Calculated properties

An In atom (neighbours O at 2.12, 2.16, 2.18, 2.22 and 2.33 Å; nearest metal Ga at 2.97 Å; 5.89 Å from the defect) at an O vacancy (charge +1; the missing O was bonded to 1 Ga and 2 Zn; nearest metals Ga at 1.8 Å, Zn at 1.9 Å, Zn at 2.2 Å, Zn at 3.2 Å and Zn at 3.5 Å) in low-density non-crystalline InGaZnO4 (mass density 5.53 g/cm³) was studied in r2SCAN meta-GGA (remark: not checked against measurements; a learned potential made the glass; this method's Ga and In couplings were 30 to 70% too small in two measured radicals; the isotropic part lacks core polarization; this form is never the stable one in HSE06), where its a_iso(¹¹⁵In) equals 652 MHz, its principal value of A(¹¹⁵In) with the smallest magnitude equals 621 MHz, its principal hyperfine parameter A_ii of ¹¹⁵In (second largest in magnitude) equals 624 MHz and its A_max(¹¹⁵In) (hyperfine principal value of largest magnitude) equals 712 MHz.
Within ωB97X-D3(BJ), the product complex of the gas-phase ligand exchange InCl3 + Zn(C2H5)2 → In(C2H5)Cl2 + Zn(C2H5)Cl (singlet) is found to have an interatomic distance R(In-Cl) for the bond cleaved during the reaction of 2.51 angstrom, a Mayer bond order of the reaction's scissile In–Cl bond of 0.47, an interatomic distance R(Zn-C) for the bond cleaved during the reaction of 4.84 angstrom, a Mayer bond order of the reaction's scissile Zn–C bond of 0.00, an In–C distance (bond formed in the reaction) of 2.12 angstrom and a Mayer bond index of the In-C bond that the reaction creates of 1.04.
Within ωB97M-V//ωB97X-D3(BJ), the gas-phase dissociative ionization e⁻ + HfCpBr3 → HfBr3 + Cp⁺ + 2 e⁻ (remark: not checked against measurements) is found to have a thermodynamic energy threshold E_thr at 0 K of 12.91 eV.
Within transition-state theory on r2SCAN+rVV10, the reaction SiH2Cl2(g) → SiHCl2* + H* (dissociative adsorption; SiHCl2 goes to the Si atom and H to the Ga atom) at the two atoms of one dimer (bare Si and bare Ga) on clean Si(001) 2×1 (2.36 nm² cell) (remark: this method missed its lab check on barriers) is found to have a log10 of the rate constant in s⁻¹ from the adsorbed state at 800 °C of 8.7 and a log10 of the rate constant in s⁻¹ from the adsorbed state at 1000 °C of 9.2.
Within PBE0-D3(BJ), gaseous Si(NMe2)3(hfac) (hfac: hexafluoroacetylacetonato) is found to have a permanent electric dipole moment of 2.90 D, an E(HOMO) of -6.47 eV, a computed H-L gap of 3.92 eV, a zero-point vibrational energy (ZPVE) of 834.2 kJ mol⁻¹, a standard molar entropy at 298 K of 736 J/(mol K) and a harmonic wavenumber of the strongest infrared band of 1242 cm-1.
Within r2SCAN+rVV10, the band of the symmetric Ru-O stretch of O bonded to three Ru (mixed with the motion of the slab's own bonds; 4 modes per cell) on Ru(0001), with a quarter layer of O in hcp hollows (2×2) (1.0 nm² cell) is found to have a ⟨d⟩ of the stretching bonds of 2.004 angstrom and a bond-projected interatomic force constant in Cartesian coordinates of 8.8 eV/Å².
Within PBE0-D3(BJ)/SMD//B3LYP-D4, the aqueous cleavage of the Ga-Sb bond of GaCl2(H2O)-SbH2 (a cluster model of GaSb) by HCl (3 further explicit waters, etchant at 1 mol/L, its parts already together, an alternative to the lowest path found, direct path with no adduct) (remark: this method missed its lab check; the metal has fewer neighbors than in many solids, so may react far more easily than its film; the metal may hold too few waters; ωB97M-V's barriers on metals are below measured ones) is found to have a Gibbs energy of activation at 25 °C taken as the largest increase from the reactants or any preceding minimum of 74.6 kJ mol⁻¹.
Bis(tert-butylimido)bis(dimethylamido)molybdenum adsorbed on a full inhibitor layer of acetylacetone (enol) (bound by Hacac + OH* → C5H7O2* + H2O; 3.6 per nm²) on amorphous Al2O3 with 7.2×10¹⁴ OH/cm² (1.11 nm² cell) was studied in ωB97M-V//r2SCAN+rVV10 (remark: not checked against measurements; crowded by its periodic images; one patch of a glass that a learned potential made; the slab has a lower form), where its molecular adsorption energy (negative if bound) equals -0.91 eV.
Within PBEsol + non-self-consistent spin-orbit coupling on rescaled r2SCAN geometries, an isolated 3 nm thick (111) slab of molybdenum (Mo) in Im-3m, no. 229 (33 atomic layers, 300 K, current along [1-21]) (remark: not checked against measurements) is found to have a ballistic conductance per unit width for a Fermi level shift of -0.2 eV of 20.5 G₀/nm, a ballistic conductance per unit width for a Fermi level shift of -0.1 eV of 21.1 G₀/nm, a ballistic conductance per unit width for a Fermi level shift of +0.1 eV of 18.6 G₀/nm and a ballistic conductance per unit width for a Fermi level shift of +0.2 eV of 20.5 G₀/nm.
Within a mean-field microkinetic model on rev-vdW-DF2 (worse than guessing on published processes), thermal ALD of TiAl on Al-terminated γ-TiAl(110) from Ti(N(CH3)2)3Cp, then Al(CH3CH(CH2)CH3)3 (doses: 10 Pa for 2 s then 100 Pa for 10 s, with 5 s purges) (remark: this model missed its lab check; the model has no sink for the precursor's carbon, so any that stays limits growth; saturation is unsure, as dense layers rebuild the surface; no growth of TiAl, with solid C favoured; that may be false, as this functional puts deposition too far uphill) is found to have a net growth per cycle (GPC) of Al at 300 °C of 0.00 atoms/nm² and a net growth per cycle (GPC) of Ti at 300 °C of 0.00 atoms/nm².
N on O's site in amorphous In-Ga-Zn oxide (In:Ga:Zn = 1:4:1) (at an O site originally bonded to Zn at 1.96 Å, Zn at 1.98 Å, Ga at 2.02 Å, In at 2.17 Å) was studied in HSE06 (relaxed in HSE06) (remark: a learned potential made the glass; not checked against measurements, and a related check on crystals missed; one site in one model), where its (0/1−) CTL below the CBM equals 1.38 eV and its acceptor ionization energy (0/1−) equals 1.66 eV.
single Al atom on freestanding InSe monolayer with one Se vacancy in the top Se layer was studied in rev-vdW-DF2 on r2SCAN+rVV10 geometries (remark: the same calculation in r2SCAN+rVV10 missed its lab check; a lower state that displaces an atom of the sheet isn't counted), where its adsorption energy at the most stable site, relative to the isolated atom (positive = bound) equals 2.21 eV and its most favorable site energy, adatom on the perfect sheet as reference equals -0.78 eV.
The etch step (*N)3Si(NH2) + HF(g) + HF(g) → (*N)2SiF(NH2) + *NH + HF(g) (HF breaking the Si-N back bond, with a second HF as the proton's relay) on (10-10) face of beta-Si3N4 carrying 4.5 NH2 and 4.5 NH groups per square nanometer (1.32 nm² cell) was studied in HSE06-D3(BJ)//r2SCAN+rVV10 with a CCSD(T) cluster correction (remark: not checked against measurements; a better way to the gas may need less), where its energy required to desorb the volatile reaction product equals 0.87 eV.
Within HSE06 hybrid DFT, H_i defect in amorphous In-Zn oxide, cation ratio In:Zn = 1:2 (156-atom sample no. 4, Fermi level at the conduction band minimum, against ½H2) (remark: a learned potential made the glass; not checked against measurements) is found to have a site-minimum formation energy, charge +1 of -1.29 eV and a formation energy at the most stable site in charge state -1 (hydride only at charge -1) of 0.98 eV.
The band of the Si-O stretch of OH bonded to Si (mixed with the motion of the slab's own bonds; the higher in wavenumber of 2 such; one mode per cell) at the reacting site before the step O-H* + SiH2I2 → O-SiH2I* + HI on amorphous SiO2 with 4.1 OH per nm² (1.5 nm² cell) was studied in r2SCAN+rVV10 (remark: not checked against measurements; one small patch, and a learned potential made the glass), where its surface-normal component of the infrared intensity per cell equals 59 km/mol.
the reaction CHCC* → CH* + C2* on Co(0001) was studied in rev-vdW-DF2, where its d_TS(C–C) of the breaking bond equals 2.19 angstrom, its ν‡ (magnitude of the imaginary frequency, fixed slab) equals 221 cm-1, its net QTAIM charge on the adsorbate in the transition state equals -1.35 e and its ΔZPE‡ (forward) equals -0.03 eV.